DFT results

crystal & case & method & remark & distance between the attacked P and the leaving O [Å] & P···Br separation of the attacked centre and the guest molecule's Br [Å] & internuclear distance r from the transferred H to the Br of the attacking molecule [Å] & distance between the leaving O and the transferred H [Å] \\
\hline
Si$_{32}$P$_4$O$_{74}$ supercell representing PSG with Si/P = 8 & reaction P-O + HBr → P-Br + H-O of one molecule with one P-O bond, transition-state structure at a typical bond of length 1.54 Å, where the P under attack has 4 O neighbors and the departing O has 1 P and 1 Si, at 157° to the bond & r2SCAN+rVV10 & the glass is a bond-switching model & 1.80 & 2.76 & 2.01 & 1.01 \\